amorphous In-Ga-Zn oxide (In:Ga:Zn = 1:3:6), 42 Zn atoms, defect-free, quenched sample 7 by LAK on r²SCAN geometries (remark: such values missed their lab check; a learned potential made the glass) -> average magnitude of the ⁶⁷Zn quadrupole coupling constant C_Q over all Zn atoms 21.4 MHz, average magnitude of C_Q(⁶⁷Zn) for the 38 Zn atoms bonded to 4 O 20.8 MHz, average magnitude of C_Q(⁶⁷Zn) for the 3 Zn atoms bonded to 5 O 16.2 MHz
amorphous oxide of Ga and Zn in the atomic ratio 1:2, 48 Zn atoms, pristine structure from quench run 6 by r²SCAN with semicore states (remark: such values missed their lab check; a learned potential made the glass) -> average magnitude of the ⁶⁷Zn quadrupole coupling constant C_Q over all Zn atoms 22.7 MHz, average magnitude of C_Q(⁶⁷Zn) for the 42 Zn atoms bonded to 4 O 21.9 MHz, average magnitude of C_Q(⁶⁷Zn) for the 4 Zn atoms bonded to 5 O 18.2 MHz
amorphous oxide of In and Zn in the atomic ratio 5:1, pristine by r²SCAN with semicore states (remark: such values missed their lab check; a learned potential made the glass) -> mean size of the quadrupole coupling C_Q of ⁶⁷Zn, highest of 7 quenched samples 24.1 MHz, 1σ inter-sample scatter of the mean ⁶⁷Zn NQCC magnitude, C_Q, over 7 quenched models 1.8 MHz
amorphous Ga-Zn oxide (Ga:Zn = 5:1), 12 Zn atoms, defect-free, quenched sample 6 by LAK on r²SCAN geometries (remark: such values missed their lab check; a learned potential made the glass) -> average magnitude of the ⁶⁷Zn quadrupole coupling constant C_Q over all Zn atoms 20.1 MHz, average magnitude of C_Q(⁶⁷Zn) for the 6 Zn atoms bonded to 4 O 17.5 MHz, average magnitude of C_Q(⁶⁷Zn) for the 4 Zn atoms bonded to 5 O 22.0 MHz
amorphous In-Ga-Zn oxide (In:Ga:Zn = 1:2:1), 18 Zn atoms, defect-free, quenched sample 8 by r²SCAN with semicore states (remark: such values missed their lab check; a learned potential made the glass) -> average magnitude of the ⁶⁷Zn quadrupole coupling constant C_Q over all Zn atoms 27.6 MHz, average magnitude of C_Q(⁶⁷Zn) for the 14 Zn atoms bonded to 4 O 27.1 MHz, average magnitude of C_Q(⁶⁷Zn) for the 3 Zn atoms bonded to 5 O 20.4 MHz